Simulation summary

Calculations on a neutral missing Cr atom (VCr) in Cr1 Cu1 O2 (Cmcm) (relative to the pure elements, supercell of 32 atoms) with HSE06 (remark: doubtful: it includes the strain energy of another functional's geometry) yield a formation energy E_f of 7.98 eV.
Calculations on a neutral missing Si atom (VSi) (site 3 of 5) in ordered RuGe0.125Si0.875 (P4/mmm) (relative to the pure elements, supercell of 32 atoms) with r2SCAN yield a formation energy E_f of 0.83 eV.
With PBEsol, we obtain for a neutral missing Cd atom (VCd) in Cd2 Hg5 Te7 (I-4m2) (relative to the pure elements, supercell of 28 atoms) a formation energy E_f of 2.31 eV.
With r2SCAN, we obtain for a neutral Mo vacancy (site 2 of 3) in Mo7Ag (P4/mmm) (32-atom cell, Mo-rich) a formation energy E_f of 3.04 eV.